Simulation summary

We ran rev-vdW-DF2 on Ti on W's site in free-standing monolayer 2H-WS2 (remark: a lower bound, as the guest's own compounds aren't counted; not checked against measurements) and found that its formation energy of the neutral defect (W-rich, Ti from hcp Ti) is -0.30 eV and its formation energy of the neutral defect (S-rich, Ti from hcp Ti) is -2.79 eV.